According to AM05, hexagonal hafnium zirconium nitride (HfZrN2) [P-6m2] (P-6m2 ordering, 50% unlike pairs) has an energy relative to the P-6m2 order with 17% unlike pairs of -1.446 meV/atom.